Computed values

| Compound | Symmetry | System | Functional | Calculated direct gap Eg,dir [eV] | lab value |
|---|---|---|---|---|---|
| Sc2Se3 | P-3m1 | two-dimensional structure, 2 layers thick | DFT-LDA | 1.844 | bulk Sc2Se3 (Fddd): band gap 2.13 eV |